RPBE gives S substituting on the Si site at the (211) twin interface in C11b-type WSi2 (one segregated atom for every 0.85 nm² of boundary) (remark: not checked against measurements) a segregation energy from a substitutional site in bulk WSi2 (negative if bound) (most stable site) of -1.21 eV.

DFT-r2SCAN predicts that Cl substituting for W at the coincidence interface of tetragonal WSi2(110) with N-terminated TiN(111) (substituting for W 0.8 Å from the interface plane, one solute atom per 0.71 nm², matched at 4:9 surface cells, rotated by 0.2°, TiN strained by 1.2% and 0.4%) (remark: not checked against measurements; an idealized interface, with no sites tried inside the TiN; the solute relaxes over 1 Å off that site) has a segregation energy from a substitutional site in bulk WSi2 (negative if bound) of -4.33 eV.

DFT-r2SCAN predicts that Cl substituting for Si at the coincidence interface of tetragonal WSi2(110) with Si-terminated 3C-SiC(111) (solute replacing the most compressed Si atom, one per 0.71 nm², 4:9 surface-cell coincidence, 0.2° rotation, strain on SiC -1.7% and -2.5%) (remark: not checked against measurements; an idealized interface, with no sites tried inside the SiC) has a segregation energy from a substitutional site in bulk WSi2 (negative if bound) of -0.92 eV.

DFT-r2SCAN predicts that W replacing Si at the coincidence heterointerface of the tetragonal polymorph of WSi2, (110) face, and the Ta-terminated (0001) face of WC-prototype TaN (antisite substitution for Si at a distance of 1.0 Å from the interface plane, one antisite per 0.71 nm², 4:9 surface-cell coincidence, 0.2° rotation, strain on TaN 3.1% and 2.3%) (remark: not checked against measurements; an idealized interface, with no sites tried inside the TaN) has a segregation energy from a substitutional site in bulk WSi2 (negative if bound) of -3.15 eV.